Calculated properties

formula	symmetry	case	method	remark	result	observed
rocksalt HfN	Fm-3m	(001)-oriented surface, 6.8 Å thin film	GGA-PBE	-	mean density of states in a window of roughly ±0.2 eV centred on E<sub>F</sub> 0.326 states/eV per atom	-
FeCu	P4/mmm	-	GGA-PBE	doubtful: it includes the strain energy of another functional's geometry	mixing energy relative to Fe and Cu in the Fm-3m structure 72.20 meV atom⁻¹	-
ordered PdGe<sub>0.5</sub>Si<sub>0.5</sub>	Pmma	-	PET-OMat-S (machine-learned potential)	-	average volume per atom 15.3 Å³ per atom	-
HfO<sub>2</sub>	-	(100)-oriented film, ~12 Å thick, outermost O replaced by Se	r2SCAN meta-GGA	-	valence band maximum below the vacuum level 5.56 eV	-
calcite-type InBO<sub>3</sub>	-	Si-on-B substitution, 1/8 substitution	PET-OMat-S (machine-learned potential)	-	energy of substitution 1.42 eV	-
SiO<sub>2</sub>	C222<sub>1</sub>	-	HSE06@PBE	-	calculated band gap E<sub>g</sub> 7.52 eV	SiO2 (phase not stated): band gap = 9.0 eV (300 K)
WSi<sub>2</sub>	-	(001)-oriented film, ~12 Å thick, outermost Si replaced by As	PW91	-	E<sub>vac</sub> − E<sub>F</sub> 5.00 eV	-
ordered Mg<sub>0.5</sub>Cd<sub>0.5</sub>Cl<sub>2</sub>	C2/m	-	r2SCAN+rVV10	-	calculated direct gap E<sub>g</sub>,dir 4.723 eV	-
W<sub>3</sub>TaS<sub>7</sub>Se	P3m1	P-on-S substitution (site 5 of 7), doped with 14.3% phosphorus	r2SCAN meta-GGA	-	mean density of states in a window of roughly ±0.4 eV centred on E<sub>F</sub> 0.254 states/eV per atom	-
Ge5Si	Imm2	-	PBE0@PBE	-	calculated direct gap E<sub>g</sub>,dir 1.772 eV	-
NiO	R-3m	-	LAK	-	maximum site-projected spin moment 1.583 μB	ordered moment = 2 μB (rhombohedral, for Ni, neutron diffraction)
Ta<sub>2</sub>O<sub>5</sub>	Cmmm	(010)-oriented surface, 13.0 Å thin film	BLYP	doubtful: it includes the strain energy of another functional's geometry	surface energy σ 0.42 J/m²	-
Mg<sub>3</sub>ScAg<sub>4</sub>	Im-3m	-	PET-MAD-S 1.6 (machine-learned potential)	-	bulk elastic modulus 70 GPa	-
TiIrO<sub>4</sub>	Cmmm	(010)-oriented surface, 9.7 Å thin film	GGA-PBEsol	-	mean density of states in a window of roughly ±0.2 eV centred on E<sub>F</sub> 0.516 states/eV per atom	-
Zn2SSe	R3m	neutral Se-on-S antisite (site 2 of 2), 32-atom cell, from the pure elements	r2SCAN meta-GGA	-	E<sub>f</sub> 0.26 eV	-
ordered Cd<sub>0.4</sub>Hg<sub>0.6</sub>Te	R3m	Al-on-Hg substitution (site 3 of 3), doped with 16.7% aluminum	GGA-PBEsol	-	lattice constant a 4.626 Å; unit-cell parameter c 55.45 Å; mean dopant–neighbour distance over the 4 closest atoms 2.728 Å; relative change in volume per atom -0.612 %	-